Q: What does r²SCAN give for kagome FeSn in P6/mmm?
A: The shear modulus is 52 GPa and the E-modulus is 133 GPa.

Task: estimate the PBEsol result for Zr2TaNb6Pb in P4/mmm.
Answer: cell volume per atom 19.0 Å³/atom

Q: What does PBEsol give for MgAl3GeN5 in P21?
A: The ρ_calc is 3.76 g/cm^3 and the energy relative to the most stable decomposition products is 11 meV atom⁻¹.

Q: What does r²SCAN give for ScMg4Ag3In2 in P4/mmm?
A: The formation energy from the elements is -0.26 eV/atom.

Q: What does Boltzmann equation in r2SCAN give for VSe in P63/mmc (remark: without scattering by spins)?
A: The r2SCAN anisotropy ratio (max/min) of the lattice thermal conductivity κL at 300 K is 1.6, the lattice thermal conductivity along the least conductive direction at 300 K (r2SCAN) is 15.3 W m-1 K-1 and the κl,avg (300 K, phonon BTE, r2SCAN) is 18.17 W m-1 K-1.

Task: estimate the r²SCAN result for ScAlO3 in C2/m (temperature: 300, grain: 20).
Answer: highest principal lattice thermal conductivity (LTC) at 300 K from an r2SCAN phonon BTE calculation 37.18 W m-1 K-1, average lattice thermal conductivity κL at 300 K without isotope scattering (Boltzmann transport equation, r2SCAN) 26.18 W m-1 K-1, Γ_4ph/Γ_total of heat-carrying phonons at 300 K (r2SCAN, BTE) 3.0 %, r2SCAN BTE mean free path Λ50 at 50% thermal conductivity accumulation at 300 K 65.3 nm, r2SCAN phonon thermal conductivity in the a direction at 300 K from Boltzmann transport theory 17.30 W m-1 K-1 and κ_lat,b (300 K, BTE, r2SCAN) 37.18 W m-1 K-1

Task: estimate the Boltzmann equation in r2SCAN result for TiGeO4 in Cmmm (temperature: 300, grain: 20).
Answer: κl,avg (300 K, phonon BTE, r2SCAN) 19.72 W m-1 K-1, r2SCAN BTE phonon thermal conductivity κph in the direction of poorest heat conduction at 300 K 13.84 W m-1 K-1, max-to-min anisotropy ratio of the phonon thermal conductivity at 300 K from r²SCAN BTE calculations 2.08, average phonon linewidth-to-frequency ratio at 300 K from the Boltzmann transport equation with r2SCAN 2.33 %, wave-like tunneling fraction of the lattice thermal conductivity at 300 K from the Boltzmann transport equation with r2SCAN 2.41 % and direction-averaged κL (r2SCAN, 300 K, 20 nm grains) 8.6 W m-1 K-1

Q: What does r²SCAN give for Sc3MoN4 in Pm-3m?
A: The net magnetic moment μ is 0.00 μ_B/atom.